## layered hexagonal (held flat) AlN with Mg on 16.7% of the cation sites and Ti on 16.7% of the cation sites, clamped to the wurtzite phase's (0001) plane at 0% biaxial strain, one quasi-random Al32Mg8Ti8N48 cell
HSE06 on r²SCAN+rVV10 geometries results
remark: not checked against measurements
valence band offset (this phase's VBM minus the wurtzite film's, aligned on the anions): 0.81 eV
conduction-band edge referenced to that of the wurtzite film, with anion-site alignment: -0.48 eV

## GaN in the flat-layer P6_3/mmc-type hexagonal structure (planarity imposed), 33.3% of cation sites occupied by Gd, ε$_{xx}$ = ε$_{yy}$ = -2% referred to the wurtzite phase's (0001) plane, one SQS realization, Ga$_{32}$Gd$_{16}$N$_{48}$
HSE06 on r²SCAN+rVV10 geometries results
remark: not checked against measurements; 4f levels left out
valence band offset (this phase's VBM minus the wurtzite film's, aligned on the anions): 0.53 eV
conduction-band edge referenced to that of the wurtzite film, with anion-site alignment: -0.32 eV